Simulation summary

amorphous InGaZnO4 with an OH coverage of 6.9 nm⁻², etch step *Zn + *OH + HF(g) + NH3(g) → *Zn-F + H2O(g) + NH3(g) (HF turning OH into H2O, with NH3 as the proton's relay, with its F going to Zn), in-plane supercell area: 1.16 nm2; r2SCAN+rVV10 (remark: one patch of a glass that a learned potential made; the saddle covers only a later part of the step; the surface is metastable, as it has a lower form); atomic charge of the reacting In atom at the transition state from Bader analysis: 1.99 e; atomic charge of the reacting O atom at the transition state from Bader analysis: -1.25 e; atomic charge of the reacting F atom at the transition state from Bader analysis: -0.79 e; atomic charge of the reacting N atom at the transition state from Bader analysis: -1.15 e
fluorinated bixbyite In2O3(111), with 10.1 F per nm², etch step HF(g) → F (on 1 In) + H (on 1 O) (HF splitting its H-F bond, starting over In and O), 1.78 nm² cell; r2SCAN+rVV10 (remark: the surface has many forms, and lower ones may exist); atomic charge of the reacting In atom at the transition state from Bader analysis: 2.06 e; atomic charge of the reacting O atom at the transition state from Bader analysis: -1.27 e; atomic charge of the reacting F atom at the transition state from Bader analysis: -0.73 e; atomic charge of the reacting H atom at the transition state from Bader analysis: 0.69 e